First-principles data

Calculations on B₈P₂As₂BiSb₃ in Pm with r2SCAN (remark: doubtful) yield an average electron effective mass of 0.31 m₀. Calculations on the (100) surface plane of Co₃Ni in Pmmn (film thickness 7.9 Å) with MACE-MPA-0 (machine-learned potential) yield a specific surface energy of 2.14 J/m2. With HSE06, we obtain for neutral V_Sb (5-fold site) in Hf₂SnSb₃ in P-4m2 (24 atoms per supercell) a D(E) averaged from about 0.4 eV below to about 0.4 eV above E_F of 0.263 states/eV per atom. With r2SCAN, we obtain for the (110) surface plane of Ti₅Ru₄Zn in P4/mmm (film thickness 8.6 Å) a computed band gap of 0.00 eV. Calculations on the (100) surface plane of In₂AlN₂As in Imm2 (film thickness 3.7 Å) with r2SCAN yield a conduction band minimum below the vacuum level of 3.40 eV. Calculations on Ni_Pt in HfRhPtZn in I-4m2 (1-in-8 replacement) with r²SCAN+rVV10 yield a D(E) averaged from about 0.4 eV below to about 0.4 eV above E_F of 0.288 states/eV per atom. Calculations on PdNi2 in Immm with MACE-MPA-0 (machine-learned potential) yield an average volume per atom of 12.5 Å^3/atom. Calculations on Hf5TiC6 in P-3m1 with PBEsol yield a D(E) averaged from about 0.4 eV below to about 0.4 eV above E_F of 0.155 states/eV per atom. Calculations on SrCu₁₂ in C2/m with r2SCAN yield a lattice constant a of 9.780 Å, a length of lattice vector b of 8.514 Å and a c lattice constant of 4.812 Å. With PBEsol, we obtain for a film with its surfaces parallel to the (110) planes of cerium dicarbide (ca. 10 Å thick, outermost cerium exchanged for strontium) a computed band gap of 0.00 eV. Calculations on the (100) surface of WPd3 in Pmmn (4.5 Å film) with r²SCAN+SOC yield a D(E) averaged from about 0.2 eV below to about 0.2 eV above E_F of 0.684 states/eV per atom. With HSE06, we obtain for the (11-20) surface of KLaSSe in R3m (8.6 Å film) a valence band maximum below the vacuum level of 5.01 eV.